Formula  System  Theory  Remark  QCC C_Q for In-115 [MHz]
low-density amorphous InGaZnO$_4$ (5.24 g/cm³)  In atom (bonded to 5 O at 2.08 to 2.20 Å), non-defective cell, melt-quench realization 8  HSE06 on r2SCAN geometries  such values missed their lab check, which had only other elements; a learned potential made the glass  163